Simulation summary

r2SCAN with HSE06 band edges gives hydrogen in an interstitial position in LiAg2PS4 (space group No. 121) (growth conditions most conducive to defect formation) a formation energy at the VBM for charge state +1 of 0.39 eV and a formation energy at the VBM for charge state -1 of 3.12 eV.
HSE06 gives a vacancy on the mercury sublattice in Hg2CdSe3 (space group No. 9) (position 4a, x/a = 0.0, y/b = 0.08, z/c = 0.0) (remark: further charges may be stable) a transition level ε(2+/0) measured from the VBM of 0.31 eV and a transition level ε(2+/0) measured down from the CBM of 0.07 eV.
r2SCAN with HSE06 band edges predicts that a copper substitutional on magnesium in MgCN2 (space group No. 166) has a transition level ε(+/0) measured from the VBM of 0.72 eV, a transition level ε(+/0) measured down from the CBM of 4.36 eV, a transition level ε(0/−) measured from the VBM of 2.28 eV, a transition level ε(0/−) measured down from the CBM of 2.81 eV, a transition level ε(−/3−) measured from the VBM of 4.59 eV and a transition level ε(−/3−) measured down from the CBM of 0.49 eV.
r2SCAN+rVV10 with HSE06 band edges predicts that a magnesium substitutional on yttrium in Ba2YGaTe5 (space group No. 36) has an unpaired electron count at charge +1 of 0.00, an unpaired electron count at charge 0 of 1 and an unpaired electron count at charge -1 of 0.00.